With r²SCAN+rVV10, we obtain for Sr4SbPO (space group I4mm) a formation energy from the elements of -1.82 eV per atom.
Calculations on Nd2Te3 (space group Pnma) (300 K) with r²SCAN+rVV10 yield an upper cut-off frequency enclosing 50% of the integrated spectral thermal conductivity κ(ω) for 100 nm grains of 51 cm⁻¹ and an upper cut-off frequency enclosing 90% of the integrated spectral thermal conductivity κ(ω) for 100 nm grains of 113 cm⁻¹.